Calculated properties

Crystal & Space group & Case & Theory & Remark & Result \\
\hline
Ru$_2$IrO$_7$ & P4$_2$/mmc, #131 & - & r2SCAN+rVV10 & - & volume 10.9 Å³ per atom \\
AcBaGe3 & Fddd, No. 70 & - & HSE & - & theoretical least direct gap 0.34 eV; density 6.22 g/cm³; energy above competing phases -27 meV/atom \\
FrFe$_2$Cl$_7$ & P$\bar{1}$, #2 & - & r2SCAN+U & - & volume 29.8 Å³ per atom \\
La$_3$MoS$_6$ & P2/m, #10 & - & r2SCAN+rVV10 & - & largest atomic moment 1.79 μB; magnetisation 0.00 T; lead of parallel spins over the best other order -35 meV per magnetic atom \\
VO2 & P42/m & bands: r2scan, kelvin: 600 & r2SCAN+DMFT on the frontier bands at 600 K & - & instantaneous local moment along one axis by DMFT on the frontier bands 1 μB \\
magnesium dimolybdate & Pa$\bar{3}$, #205 & - & r²SCAN & - & density 3.06 g/cm³; energy above competing phases 18 meV/atom; cohesive energy 5.59 eV/atom \\
Sr$_2$CaY$_2$Fe$_2$Nb$_2$As$_2$N$_6$S & I4/mmm, #139 & - & r²SCAN & - & bulk modulus 98 GPa \\
CaMoN3 & C2/m & - & r²SCAN & - & formation energy -0.76 eV per atom \\
B6CuMn22 & Fm-3m, No. 225 & - & r²SCAN & - & theoretical band gap 0.00 eV \\
Be4Sn5As4 & F-43m & start: HSE06 & G₀W₀@HSE06 & - & least direct gap by G0W0 from HSE06 3.04 eV; excess of the least direct gap over the band gap by G0W0 from HSE06 0.00 eV \\
ZrRuP$_2$ & P6$_3$/mmc, #194 & - & r2SCAN+rVV10 & the magnetic order is undecided & net magnetic moment 0.01 μB per atom \\
WSi & P-6m2 & - & r²SCAN & - & shear modulus 122 GPa; Young's modulus 311 GPa \\
cubic PZO(100) surface & Pm$\bar{3}$m, #221 & - & r²SCAN & - & surface energy 0.67 J/m² \\
AgSbTe & Pnma, #62 & - & r2SCAN+rVV10 & - & formation energy -0.01 eV per atom \\
CrPoI & C2/m & - & r2SCAN with spin-orbit coupling in second variation & - & orbital moment of the most magnetic atom in r2SCAN 0.065 μB \\
AlGeSiTe & P-3m1 & - & r2SCAN+rVV10 & - & shear modulus 26 GPa; Young's modulus 64 GPa \\
LaCo$_4$Ni & P$\bar{6}$m2, #187 & - & r²SCAN & - & density 8.27 g/cm³; energy above competing phases 107 meV/atom; cohesive energy 4.56 eV/atom; states at Fermi level 0.70 per eV per atom \\
LiMnAs(103) surface & P4/nmm, #129 & - & r2SCAN+rVV10 & - & surface energy 0.81 J/m² \\
Sc3MoO6 & R-3 & - & r2SCAN+U & - & shear modulus 75 GPa; Young's modulus 197 GPa \\
B$_2$TeS$_2$ & P1, #1 & - & r2SCAN+rVV10 & - & volume 19.2 Å³ per atom \\
(NO2)Zr2(AsO4)F6 & I41md & - & r²SCAN & - & net magnetic moment 0.00 μB per atom \\
Ba2SrSc2O6 & I4/mmm & - & r²SCAN & - & formation energy -3.36 eV per atom \\
LaHf$_3$As$_4$ & P6$_3$/mmc, #194 & - & r2SCAN+rVV10 & - & theoretical band gap 0.00 eV \\
CsCuS & Cmcm, #63 & - & r2SCAN+rVV10 & - & bulk modulus 20 GPa \\